First-principles data

crystal; space group; system; theory; result; lab value
B8Os7ReTh2; P1; -; r2SCAN; "density 14.83 g/cm³; energy above competing phases 15 meV/atom; cohesive energy 7.46 eV/atom; states at Fermi level 0.44 per eV per atom"; -
RhRu2O6; C2/m; -; r2SCAN; "density 7.10 g/cm³; energy above competing phases 0 meV/atom"; -
AgAlTi2O6; C2/m; -; r2SCAN; "density 4.98 g/cm³; energy above competing phases 55 meV/atom; cohesive energy 6.10 eV/atom"; -
La3MoAs5; P21/c; -; r2SCAN+rVV10; "density 6.42 g/cm³; energy above competing phases 84 meV/atom; cohesive energy 5.01 eV/atom; states at Fermi level 0.17 per eV per atom"; -
Fe5Y; I4mm; -; r2SCAN; "density 6.92 g/cm³; energy above competing phases 84 meV/atom; cohesive energy 4.50 eV/atom; states at Fermi level 0.63 per eV per atom"; -
O13S2Sr2Ta2; Cmce; -; r2SCAN; "density 4.84 g/cm³; cohesive energy 5.90 eV/atom"; -
Y2Zn2O5; C2/m; -; r2SCAN; "density 5.10 g/cm³; energy above competing phases 133 meV/atom; cohesive energy 5.57 eV/atom"; -
Lu2O5Zr; P-1; spin polarisation off; r2SCAN; "density 8.25 g/cm³; cohesive energy 7.36 eV/atom"; -
Co3Se4; P21/m; -; r2SCAN; "density 6.08 g/cm³; cohesive energy 3.66 eV/atom; states at Fermi level 0.305 per eV per atom"; Co3Se4 (bornhardtite, Fd-3m): density = 6.166 g/cm³ (calculated from X-ray cell)
Al2Mo; Immm; -; r2SCAN; "density 5.51 g/cm³; cohesive energy 4.45 eV/atom; states at Fermi level 0.613 per eV per atom"; -
CoInO5Te; P1; -; r2SCAN+U+rVV10; "density 6.44 g/cm³; energy above competing phases 92 meV/atom"; -
C12CoCs4Mg2MnN12; P4/mmm; -; r2SCAN; "density 2.97 g/cm³; cohesive energy 5.46 eV/atom"; -
Cs4CuGaPo4; I222; -; r2SCAN+rVV10; "density 5.61 g/cm³; energy above competing phases 45 meV/atom; cohesive energy 2.80 eV/atom"; -
BeCo4Si8; Pm-3m; -; r2SCAN; "density 5.09 g/cm³; energy above competing phases 91 meV/atom; cohesive energy 4.90 eV/atom; states at Fermi level 0.16 per eV per atom"; -
Cs3F9Mn2Na2; I4/mmm; -; r2SCAN+U; "density 4.52 g/cm³; energy above competing phases 14 meV/atom"; -
GeMn4Se2; P-3m1; -; r2SCAN; "density 4.83 g/cm³; energy above competing phases 44 meV/atom; cohesive energy 3.69 eV/atom"; -